When a single Ir adatom on Cu(110) under 3% of biaxial tension is calculated with RPBE (remark: the same calculation in r2SCAN+rVV10 missed its lab check on metal adatoms; the adatom is metastable, as it's lower once it enters or rearranges the surface), the atomic adsorption energy with respect to the isolated atom (negative means binding) is -4.788 eV.
We ran HSE06 on r2SCAN geometries on a Zn atom (bonded to 4 O at 1.94 to 2.05 Å) in amorphous phase of InGaZnO4 (3 K/ps quench) (undefected host, quenched structure no. 8) (remark: such values missed their lab check; a learned potential made the glass) and found that its electric quadrupole interaction constant C_Q(⁶⁷Zn) is 19.3 MHz.
We ran PBEsol on vacancy-assisted diffusion of substitutional Cl on O sites in α-quartz GeO2 (path: the lowest for long-range travel along one line, charge +1) (remark: a rival form or path lies close; not checked against measurements) and found that its migration volume ΔV_m = ∂E_m/∂P is -0.1 Å^3, its rate of change of the diffusion barrier with equibiaxial tensile strain in the (001) plane is -18 meV/%, its minimum strain derivative of the migration barrier over orientations, uniaxial stress along [100] (tensile strain positive) is -12 meV/% and its largest (most positive) strain coefficient of the migration energy among orientations, under uniaxial tension along [100] is 6 meV/%.
When an O atom (bonded to 1 Ga and 2 Zn; 3.85 Å from the defect) at interstitial H (charge +1; as a hydroxyl; nearest metals Zn at 2.3 Å, Zn at 2.5 Å, In at 2.7 Å, Ga at 2.9 Å and Ga at 3.0 Å) in amorphous phase of In-Ga-Zn-O with 2:2:1 cation stoichiometry is calculated with HSE06 on r2SCAN geometries (remark: such values missed their lab check; a learned potential made the glass; includes a lasting rearrangement of the glass), the NQCC C_Q for ¹⁷O is 2.82 MHz.
We ran binary-encounter-Bethe (BEB) theory on Hartree-Fock orbitals with an ωB97M-V threshold on gaseous Ni(EtCp)2 (name: bis(ethylcyclopentadienyl)nickel) (remark: not checked against measurements; Hartree-Fock's electronic state may differ from DFT's) and found that its total electron ionization cross section at 50 eV is 31.7 Å², its total electron ionization cross section at 70 eV is 33.9 Å², its total electron ionization cross section at 100 eV is 33.3 Å², its total electron ionization cross section at 200 eV is 26.9 Å², its total electron ionization cross section at 500 eV is 16.2 Å² and its total electron ionization cross section at 1000 eV is 9.93 Å².
We ran ωB97M-V//ωB97X-D3(BJ) on gaseous MgClBr (name: bromochloromagnesium) and found that its contribution of bromine 4p atomic orbitals to the molecular orbital that loses an electron on vertical ionization is 97 % and its RMS radius of the orbital vacated by vertical ionization is 1.4 Å.
When the oxidation of the Ga–As bond in the GaAs cluster model Ga(OH)2(H2O)-AsH2 by HO2⁻ in water (3 more waters included explicitly, 1 mol dm⁻³ etchant, oxidation proceeds stepwise) is calculated with r2SCAN-D4/SMD//B3LYP-D4 (remark: this method missed its lab check; leaves out a competing branch in which the oxidant splits; B3LYP-D4 and ωB97M-V disagree, so the saddle may be misplaced; the metal has fewer neighbors than in many solids, so may react far more easily than its film; the metal may hold too few waters; ωB97M-V's barriers on metals are below measured ones), the Gibbs free energy barrier at 25 °C (largest rise from the reactants or any preceding minimum) is 51.0 kJ mol⁻¹ and the base-10 logarithm of the per-bond Eyring rate in s⁻¹ at 25 °C and an etchant concentration of 1 mol L⁻¹ is 3.9.
We ran r2SCAN on a Ga atom (bonded to 6 O at 1.90 to 2.14 Å) in Ga2O3 with an amorphous structure (undefected host, quenched structure no. 4) (remark: such values missed their lab check; a learned potential made the glass) and found that its ⁷¹Ga NMR quadrupolar coupling parameter C_Q is -15.2 MHz and its EFG asymmetry parameter η is 0.74.
When an interstitial Fe atom in β-N4Si3 (charge 0, spin 1, about S6 symmetry, nucleus: Si with 4 N at 1.73 to 1.74 Å, 5.76 Å from the atom with the most spin, mean of 6 alike) is calculated with HSE06 (remark: the isotropic part lacks core polarization), the isotropic hyperfine constant a(²⁹Si) is 0.41 MHz and the ²⁹Si anisotropic hyperfine parameter b (with A∥ = a + 2b) is -0.09 MHz.
When a surface Hf atom (bonded to 6 O, and to O of the adsorbate; 1.2 Å below the adsorbate-free surface's top heavy atom) beside reacted H2O (split into OH (on Hf) and H (on O)) on bare m-HfO2(-111) surface (surface coverage 0.76 nm⁻²) is calculated with HSE06 ΔSCF on r2SCAN+rVV10 geometries (remark: its lab check passed, but had no case like this; other products may be lower; less sure for a transition metal in a compound), the XPS chemical shift of Hf 4f7/2 from the substrate component is -0.17 eV.
We ran r2SCAN+rVV10 on isolated Li atom on a suspended pristine 1H-MoS2 monolayer (adsorption minimum, periodically repeated 81-atom sheet) (remark: the spin state depends on the k-mesh) and found that its HOMO energy relative to the vacuum level on the atom's side is -3.99 eV and its energy of the lowest unoccupied state referenced to the atom-side vacuum level is -3.91 eV.
When Ru (single-crystalline, (0001) top surface, I ∥ [11-20], specularity parameter p = 0 at all surfaces) is calculated with r2SCAN + a Boltzmann size-effect model, the ρ_film (5 nm, 295 K) is 10.6 μΩ-cm, the ρ_film (10 nm, 295 K) is 8.93 μΩ-cm and the ρ_film (20 nm, 295 K) is 7.97 μΩ-cm.
We ran LDA on rutile-type TiO2 incorporating 3 Ga on the Ti sublattice and 1 Ga in the interstices per 16 formula units (stress-free P1 cell, most stable atomic arrangement found, axes from the ideal rutile unit cell (a ≤ b)) (remark: the same calculation in PBEsol on the r2SCAN+rVV10 structure missed its lab check; the rutile cell can't hold a distortion that may lower it) and found that its a-axis high-frequency permittivity ε_∞ is 6.04, its ion-clamped dielectric constant along b is 5.97 and its c-axis electronic dielectric constant is 7.21.
We ran r2SCAN+rVV10 on the ligand transfer F* + Hhfac → hfac* + HF, which hands hfac to a top Al atom (originally bonded to 3 O and 3 F) on fluorinated α-Al2O3(0001), with 15.3 F per nm² (1.37 nm² cell) and found that its ZPE correction to the adsorption energy before reaction is 0 eV.
We ran r2SCAN on an O atom (bonded to 3 Ga; 3.48 Å from the defect) at an O vacancy holding two H (charge +2; as one H on metal and a hydroxyl; the missing O was bonded to 3 Ga; nearest metals Ga at 1.8 Å, Ga at 1.9 Å, Ga at 2.2 Å, Ga at 3.4 Å and Ga at 3.7 Å) in amorphous oxide of Ga and Zn in the atomic ratio 5:1 (remark: not checked against measurements; a learned potential made the glass; without the cell's charged background, about 0.2 eV higher per unit of positive charge; with the core hole its sign may differ) and found that its initial-state O 1s core-level shift (CLS) from the mean O binding energy in the defect-free film is -0.29 eV and its initial-state O 1s core-level binding energy shift relative to the same atom in the defect-free structure is 0.21 eV.
We ran ωB97X-D3(BJ) on gaseous AlMe2(SMe)⁻ (doublet, anion of: (methanethiolato)dimethylaluminium) and found that its distance between the central Al atom and a coordinating C atom is 2.008 Å, its internuclear separation R(Al–S) is 2.297 Å, its C–Al–C valence angle is 113 degrees, its smallest C–Al–S bond angle is 105 degrees and its largest C–Al–S bond angle is 109 degrees.
When P occupying an Al site at the coincidence-site-lattice Σ3 (112)[1-10] symmetric tilt boundary in L1_2 Al3Sc (one impurity atom per 1.64 nm²) is calculated with r2SCAN (remark: not checked against measurements), the impurity segregation energy at the most favourable site with respect to a substitutional lattice site in bulk Al3Sc (negative = exothermic) is -1.22 eV.
When an In atom (neighbours O at 2.03, 2.10, 2.12 and 2.15 Å; nearest metal In at 3.04 Å; 2.24 Å from the defect) at an O vacancy (charge +1; the missing O was bonded to 4 In; nearest metals In at 1.8 Å, In at 2.1 Å, In at 2.2 Å, In at 2.6 Å and In at 3.6 Å) in amorphous phase of In-Ga-Zn-O with 4:1:1 cation stoichiometry is calculated with r2SCAN (remark: not checked against measurements; a learned potential made the glass; this method's Ga and In couplings were 30 to 70% too small in two measured radicals; the isotropic part lacks core polarization; this form is never the stable one in HSE06), the a_iso(¹¹⁵In) is 148 MHz, the principal hyperfine parameter A_ii of ¹¹⁵In (smallest in magnitude) is 137 MHz, the principal hyperfine parameter A_ii of ¹¹⁵In (second largest in magnitude) is 138 MHz and the principal value of A(¹¹⁵In) with the largest magnitude is 169 MHz.
We ran PBEsol on a rutile TiO2 supercell (8 formula units) with 1 Zr substituting for Ti (coherent (110) epilayer on SnO2, space group P1, axes referred to the ideal rutile cell, a ≤ b) (remark: not checked against measurements; functionals give different space groups; for one orientation of the dopants; the cell is polar, so this may be a frozen ferroelectric's response; undoped rutile TiO2 comes out much too soft; includes local shifts around the defects) and found that its P_ionic from formal oxidation states is 23.7 μC/cm².
When an isolated pair of neutral Ga and Rb atoms (lowest electronic state found, spin-unrestricted) is calculated with scalar-relativistic r2SCAN, the S² expectation value at an internuclear distance of 1.2 Å is 2.01, the S² expectation value at an internuclear distance of 1.3 Å is 2.01, the S² expectation value at an internuclear distance of 1.4 Å is 2.01, the S² expectation value at an internuclear distance of 1.5 Å is 2.01, the S² expectation value at an internuclear distance of 1.6 Å is 2.01 and the S² expectation value at an internuclear distance of 1.8 Å is 2.01.
When the reaction Mo((CH3)3CN)2(CH3)Cl* → Mo((CH3)3CN)2Cl* + CH3* on Mo(110) is calculated with harmonic transition-state theory on rev-vdW-DF2 (remark: this method missed its lab check on barriers; a ligand is bound by another atom than usual; further bonds break past the saddle), the log10 of the forward rate constant in s⁻¹ at 200 °C is 11.0, the log10 of the forward rate constant in s⁻¹ at 300 °C is 11.4 and the log10 of the forward rate constant in s⁻¹ at 400 °C is 11.6.
When an O atom (in C4H10AlO4; bonded to H and O; accepting an H bond from O, donating an H bond to O) of the adsorbed product of the step O-AlMe(OiPr)* + O3 → O-Al(OiPr)(CH2-OOOH)* (earlier: AlMe2(OiPr) monomer binds at O-H and loses Me as CH4) on (101) surface of α-cristobalite SiO2 with a single-silanol density of 4.9 nm⁻² (surface coverage 0.61 nm⁻²) is calculated with HSE06 ΔSCF on r2SCAN+rVV10 geometries (remark: its lab check passed, but had no case like this; the product may have lower forms; less sure, as electrons probably drifted into a level that the hole pulls down), the O 1s core ionization energy (relative to the vacuum level of the surface with no adsorbate, calibrated using one experimental peak) is 539.57 eV and the XPS chemical shift of O 1s from the substrate component is 1.62 eV.
We ran rev-vdW-DF2 on CH on NiSi(111) with mixed Ni/Si termination (surface cell area 1.16 nm²) (remark: the surface itself rearranges) and found that its φ (coverage 12.1 nm⁻²) is 3.97 eV and its mean Bader partial charge summed over each adsorbate, at 12.1 adsorbates per square nanometer is -1.61 e.
We ran LC-ωPBE-D3(BJ)/SMD//B3LYP-D4 on the aqueous cleavage of the Si-O bond of Si(NH2)3-OSiH3 (a cluster model of silicon oxynitride) by water (helped by H3PO4) (3 further explicit waters, etchant at 1 mol/L, associative path) (remark: this method missed its lab check; in ωB97M-V/SMD it lies below a neighboring minimum, so is no barrier from that side) and found that its G_rel of the 3rd TS (2 H transfers, T = 25 °C, separated reactants as reference) is -10.9 kJ mol⁻¹ and its free energy of the H-transfer transition state TS4 relative to the isolated reactants at 25 °C is -60.1 kJ mol⁻¹.